DFT results

the Al₂CO (11-20) surface [R3m, rhombohedral] (4.8 Å film) was studied in PBEsol, where its work function equals 4.60 eV.

Within PBE, the Fe (001) surface [Fm-3m, cubic] (18.7 Å film) (remark: doubtful) is found to have a work function of 4.96 eV. In the lab, Fe (bcc, Im-3m) shows a work function of 4.68 eV (single crystal, (001) face).

Within PBEsol, the InC (0001) surface [P6₃/mmc, hexagonal] (7.5 Å film) is found to have a work function of 4.51 eV.

the SnSi₃CGe₃ (010) surface [Cm, monoclinic] (3.8 Å film) was studied in PBEsol, where its work function equals 4.85 eV.

the CoNiCu (100) surface [Imm2, orthorhombic] (4.9 Å film) was studied in PBEsol, where its work function equals 4.56 eV.

Sb_Se⁰ (next to 1 Bi and 5 Sb) in a sheet of BiSb₃Se₂Te₄ (20-atom cell) was studied in LAK, where its work function equals 4.95 eV.

the Co₂Al (11-20) surface [P-3m1, trigonal] (4.0 Å film) was studied in r²SCAN (remark: doubtful), where its work function equals 4.55 eV.

Within PBEsol, a (110)-cut slab of NiFe (about 10 Å thick, with Al for the outermost Fe) is found to have a work function of 4.62 eV.